First-principles data

Q: What does r²SCAN+rVV10 give for a-Si0.54Mg0.29La0.11K0.06O1.56 (remark: a learned potential made the glass)?
A: The material density is 3.108 g cm⁻³, the E is 75.3 GPa, the mean cationic coordination number ⟨CN⟩ is 4.74, the avg. bond length is 1.998 Å and the energy of formation is -3.07 eV atom⁻¹.

Q: What does r²SCAN+rVV10 give for a-Si0.58Al0.33B0.09O1.79 (remark: a learned potential made the glass)?
A: The material density is 2.450 g cm⁻³, the E is 80.5 GPa, the mean cationic coordination number ⟨CN⟩ is 4.01, the avg. bond length is 1.664 Å and the energy of formation is -2.96 eV atom⁻¹.

Task: estimate the DFT-r2SCAN result for amorphous Si95Al5 oxynitride with 31% N (remark: a learned potential made the glass).
Answer: computed bandgap energy with band tails included 3.92 eV

Task: estimate the r²SCAN with HSE06's shift result for a-Sn0.75Al0.17In0.08O1.88 (remark: a learned potential made the glass).
Answer: refractive index at a wavelength of 633 nm 2.002

Q: What does r²SCAN+D3 give for amorphous Ge18Se82 (remark: a learned potential made the glass)?
A: The ΔE_f is -0.0718 eV atom⁻¹.

Task: estimate the r²SCAN with HSE06's shift result for amorphous Zn46In26Hf15Ga13 oxide (remark: a learned potential made the glass).
Answer: refractive index at a wavelength of 633 nm 2.050

Q: What does DFT-r2SCAN give for amorphous Al57La22Hf21 oxynitride with 20% N (remark: a learned potential made the glass)?
A: The static relative permittivity is 14.6.

Task: estimate the r²SCAN+D3 result for a-As0.41Te0.395Se0.195 (remark: a learned potential made the glass).
Answer: computed band gap (tail states excluded) 1.16 eV

Q: What does DFT-r2SCAN give for amorphous W0.77Cu0.23 alloy (remark: a learned potential made the glass)?
A: The material density is 16.88 g cm⁻³, the average CN is 12.6, the avg. bond length is 2.808 Å and the energy of formation is 0.453 eV atom⁻¹.

Task: estimate the r²SCAN+rVV10 result for amorphous zirconium aluminum hafnium yttrium oxynitride (Al/(Zr+Al+Hf+Y) = 0.31, Hf/(Zr+Al+Hf+Y) = 0.11, Y/(Zr+Al+Hf+Y) = 0.11, N/(N+O) = 0.45) (remark: a learned potential made the glass).
Answer: material density 5.495 g cm⁻³, E 162 GPa, mean cationic coordination number ⟨CN⟩ 5.43, avg. bond length 2.105 Å and energy of formation -2.62 eV atom⁻¹

Q: What does r²SCAN+rVV10 give for a-Ge0.25As0.15Te0.6 (remark: a learned potential made the glass)?
A: The material density is 5.325 g cm⁻³, the E is 20.9 GPa, the average CN is 2.69, the avg. bond length is 2.647 Å and the energy of formation is 0.0709 eV atom⁻¹.

Q: What does r²SCAN+rVV10 give for amorphous B54Zr22K15Al9 oxide (remark: a learned potential made the glass)?
A: The material density is 2.931 g cm⁻³, the E is 48.9 GPa, the mean cationic coordination number ⟨CN⟩ is 4.52, the avg. bond length is 2.001 Å and the energy of formation is -2.87 eV atom⁻¹.

Task: estimate the r²SCAN+rVV10 result for a-Si0.58B0.23P0.19O1.98 (remark: a learned potential made the glass).
Answer: material density 2.207 g cm⁻³, E 46.7 GPa, mean cationic coordination number ⟨CN⟩ 3.81, avg. bond length 1.560 Å and energy of formation -2.71 eV atom⁻¹

Q: What does DFT-r2SCAN give for a-In0.74Ga0.14Al0.06Ge0.06O1.53 (remark: a learned potential made the glass)?
A: The static relative permittivity is 14.5.

Task: estimate the r²SCAN with HSE06's shift result for a-Ti0.59Hf0.21Sr0.13Ta0.07O1.91 (remark: a learned potential made the glass).
Answer: computed Tauc band gap 4.32 eV and refractive index at a wavelength of 633 nm 2.172

Task: estimate the r²SCAN with HSE06's shift result for a-Ga0.08Ge0.45Se0.28S0.19 (remark: a learned potential made the glass; this method failed a lab check: Tauc gap, between like materials).
Answer: computed Tauc band gap 0.892 eV

Q: What does DFT-r2SCAN give for a-Y0.65Si0.18Ta0.17O1.76 (remark: a learned potential made the glass)?
A: The static relative permittivity is 16.8.

Q: What does r²SCAN with HSE06's shift give for a-Ge0.18Sb0.27Te0.55 (remark: a learned potential made the glass)?
A: The refractive index at a wavelength of 1550 nm is 5.083.

Q: What does r²SCAN with HSE06's shift give for amorphous Zr78Si12Ta10 oxide (remark: a learned potential made the glass)?
A: The computed Tauc band gap is 4.98 eV and the refractive index at a wavelength of 633 nm is 2.126.

Task: estimate the DFT-r2SCAN result for amorphous zirconium hafnium aluminum oxynitride (Hf/(Zr+Hf+Al) = 0.24, Al/(Zr+Hf+Al) = 0.07, N/(N+O) = 0.5) (remark: a learned potential made the glass).
Answer: static relative permittivity 25.3

Task: estimate the DFT-r2SCAN result for amorphous silicon boron oxynitride (B/(Si+B) = 0.29, N/(N+O) = 0.25) (remark: a learned potential made the glass).
Answer: static relative permittivity 4.34

Q: What does r²SCAN+rVV10 give for amorphous Hf51Al26Ti23 oxide (remark: a learned potential made the glass)?
A: The material density is 6.795 g cm⁻³, the E is 136 GPa, the mean cationic coordination number ⟨CN⟩ is 5.71, the avg. bond length is 2.007 Å and the energy of formation is -3.50 eV atom⁻¹.

Task: estimate the DFT-r2SCAN result for a-Sn0.62Ga0.28Al0.1O1.81 (remark: a learned potential made the glass).
Answer: static relative permittivity 13.6

Q: What does r²SCAN+rVV10 give for a-Hf0.5Si0.29La0.21O1.9 (remark: a learned potential made the glass)?
A: The material density is 6.707 g cm⁻³, the E is 110 GPa, the mean cationic coordination number ⟨CN⟩ is 5.79, the avg. bond length is 2.115 Å and the energy of formation is -3.53 eV atom⁻¹.

Q: What does r²SCAN+rVV10 give for amorphous As45Si16Se39 (remark: a learned potential made the glass)?
A: The material density is 4.031 g cm⁻³, the E is 18.8 GPa, the average CN is 2.77, the avg. bond length is 2.399 Å and the energy of formation is -0.120 eV atom⁻¹.

Q: What does r²SCAN with HSE06's shift give for a-As0.2Te0.42Se0.18S0.2 (remark: a learned potential made the glass)?
A: The refractive index at a wavelength of 1550 nm is 3.548.

Task: estimate the DFT-r2SCAN result for amorphous Fe40Ni31B17P12 (remark: a learned potential made the glass).
Answer: material density 7.367 g cm⁻³, average CN 11.7, avg. bond length 2.433 Å and energy of formation -0.129 eV atom⁻¹

Task: estimate the r²SCAN+rVV10 result for a-As0.17Te0.42Se0.21S0.2 (remark: a learned potential made the glass).
Answer: material density 4.744 g cm⁻³, E 17.0 GPa, average CN 2.23, avg. bond length 2.527 Å and energy of formation 0.0543 eV atom⁻¹

Q: What does r²SCAN with HSE06's shift give for amorphous Si95Sr5 oxynitride with 48% N (remark: a learned potential made the glass)?
A: The computed Tauc band gap is 5.12 eV and the refractive index at a wavelength of 633 nm is 1.752.

Q: What does r²SCAN+rVV10 give for a-Al0.55Si0.28Hf0.17O1.72 (remark: a learned potential made the glass)?
A: The material density is 4.153 g cm⁻³, the E is 123 GPa, the mean cationic coordination number ⟨CN⟩ is 4.71, the avg. bond length is 1.836 Å and the energy of formation is -3.21 eV atom⁻¹.

Task: estimate the DFT-HSE06 result for a-Ge0.12Sb0.19Se0.69 (remark: a learned potential made the glass).
Answer: computed band gap (tail states excluded) 2.19 eV

Task: estimate the r²SCAN with HSE06's shift result for amorphous boron aluminum silicon oxynitride (Al/(B+Al+Si) = 0.31, Si/(B+Al+Si) = 0.16, N/(N+O) = 0.16) (remark: a learned potential made the glass).
Answer: computed Tauc band gap 5.87 eV and refractive index at a wavelength of 633 nm 1.624